Calculated properties

1. Si(100)-(2×1) passivated with one Cl per dimer atom (two per dimer), etch step (*Ge)2SiCl2 + Cl2(g) → (*Ge)SiCl3 + *GeCl (Cl2 breaking the Si-Ge back bond; once the site has reacted with 1 Cl2; Ge in place of two of the site's Si neighbours), 1.18 nm² supercell: transition-state theory on rev-vdW-DF2//r²SCAN+rVV10 (remark: r2SCAN+rVV10 missed its lab check on barriers; a lower path may exist; includes the strain of a crowded layer) log10 of the rate of crossing the barrier in s⁻¹ (from the gas at 1 Torr, per free site, 25 °C) -4.2, log10 of the rate of crossing the barrier in s⁻¹ (from the gas at 1 Torr, per free site, 250 °C) -1.4, log10 of the rate of crossing the barrier in s⁻¹ (from the gas at 1 Torr, per free site, 600 °C) 0.2, log10 of the rate constant of crossing the barrier in s⁻¹ (from the adsorbed state, 25 °C) 3.1, log10 of the rate constant of crossing the barrier in s⁻¹ (from the adsorbed state, 250 °C) 6.6
2. α-cristobalite SiO2(101) with 4.9 single silanols per nm², reaction O-SiMe3* + WF6 → O-WF5* + SiMe3F (inhibitor's displacement; following O-H* + SiMe3(NMe2) → O-SiMe3* + HNMe2; the grafted Si is bonded to one O of the surface), 1.63 nm² cell: transition-state theory on HSE06-D3(BJ)//r²SCAN+rVV10 (remark: not checked against measurements; a higher saddle may lie on the way) log10 of the rate of crossing the barrier in s⁻¹ (from the gas at 1 Torr, per free site, 100 °C) -22.8, log10 of the rate of crossing the barrier in s⁻¹ (from the gas at 1 Torr, per free site, 200 °C) -18.2, log10 of the rate of crossing the barrier in s⁻¹ (from the gas at 1 Torr, per free site, 300 °C) -15.2, log10 of the rate of crossing the barrier in s⁻¹ (from the gas at 1 Torr, per free site, 400 °C) -13.0, log10 of the rate constant of crossing the barrier in s⁻¹ (from the adsorbed state, 100 °C) -17.4, log10 of the rate constant of crossing the barrier in s⁻¹ (from the adsorbed state, 200 °C) -11.7